Calculations on H loss from CH3CC* to give CH2CC* and H* on the Si-terminated (10-11) facet of hexagonal-phase MoSi2 with r2SCAN+rVV10//rev-vdW-DF2 (remark: the same calculation in rev-vdW-DF2 missed its lab check) yield an Ea from the adsorbed reactant of 1.49 eV.
Calculations on the reaction CH3C(CH2)C(CH2)(CH3)O* + O* → CH3C(CH)C(CH2)(CH3)O* + OH* on Ru(0001) with optB88-vdW//rev-vdW-DF2 (remark: not checked against measurements) yield a reaction energy with each species adsorbed separately of 0.53 eV.